{"compound": "reduced-density amorphous InGaZnO4 (ρ = 5.53 g cm⁻³)", "system": "Zn atom (neighbours O at 1.88, 1.89 and 1.95 Å; H at 1.82 Å; nearest metal Ga at 3.09 Å; 1.82 Å from the defect) at interstitial H (charge 0; as H on metal; nearest metals Zn at 1.7 Å, Zn at 1.8 Å, Ga at 3.1 Å, Zn at 3.4 Å and Ga at 3.6 Å)", "method": "r2SCAN meta-GGA", "remark": "a learned potential made the glass; the structure isn't a minimum in HSE06; the isotropic part lacks core polarization; this form is never the stable one in HSE06", "contact hyperfine coupling to the Zn-67 nucleus [MHz]": -43.9, "smallest-magnitude ⁶⁷Zn A-tensor principal component [MHz]": -32.9, "intermediate-magnitude principal value of the ⁶⁷Zn hyperfine tensor [MHz]": -44.9, "⁶⁷Zn hyperfine principal value (largest in magnitude) [MHz]": -53.8}